bare Ru(0001) surface, reaction Ti(NMe2)4 → Ti(NMe2)3* + NMe2* (Ti(NMe2)4 = tetrakis(dimethylamido)titanium) at a full inhibitor layer of acetic acid (bound by AcOH → C2H3O2* + ½ H2; 7.6 per nm²), less one molecule per cell,, supercell area of 1.57 nm²
functional: optB88-vdW//r2SCAN+rVV10
remark: not checked against measurements; a surface atom is drawn up, over an unknown barrier; from a constrained structure, not a true saddle
transition-state energy (relative to the separated reactants): 5.28 eV
activation barrier (from the adsorbed state): 6.04 eV
shift of the transition-state energy by the inhibitor (inhibited less uninhibited surface, each at its best site): 7.56 eV

bare Cu(111) surface, reaction Hf(NEtMe)4 → C12H31HfN4* + H* (by C-H scission; Hf(NEtMe)4 = tetrakis(ethylmethylamido)hafnium) at a full inhibitor layer of acetylacetone (enol) (bound by Hacac → C5H7O2* + ½ H2; 2.7 per nm²), less one molecule per cell,, supercell area of 1.48 nm²
functional: r2SCAN+rVV10
remark: not checked against measurements; from a constrained structure, not a true saddle; the inhibitors move aside, over an unknown barrier
transition-state energy (relative to the separated reactants): -0.06 eV
activation barrier (from the adsorbed state): 1.12 eV
shift of the transition-state energy by the inhibitor (inhibited less uninhibited surface, each at its best site): 1.27 eV

bare W(110), reaction Hf(NEtMe)4 → C12H31HfN4* + H* (by C-H scission; Hf(NEtMe)4 = tetrakis(ethylmethylamido)hafnium) at a full inhibitor layer of trimethoxy(propyl)silane (bound by Si(nPr)(OMe)3 → SiC5H13O2* + CH2O* + ½ H2; 2.0 per nm²), less one molecule per cell,, 1.48 nm² cell
functional: r2SCAN+rVV10
remark: not checked against measurements; an unconfirmed saddle; the reference layer relaxed to a lower form
transition-state energy (relative to the separated reactants): -0.79 eV
activation barrier (from the adsorbed state): 0.58 eV
shift of the transition-state energy by the inhibitor (inhibited less uninhibited surface, each at its best site): 2.62 eV

bare Co(0001) surface, reaction MoCl5 → MoCl4* + Cl* at a full inhibitor layer of bis(dimethylamino)dimethylsilane (bound by SiMe2(NMe2)2 → SiC6H17N2* + ½ H2; 0.7 per nm²), supercell area of 1.47 nm²
functional: r2SCAN+rVV10
remark: not checked against measurements; other bonds change too
transition-state energy (relative to the separated reactants): -4.81 eV
activation barrier (from the adsorbed state): 0.00 eV
reaction energy (from the separated reactants to the adsorbed products): -5.76 eV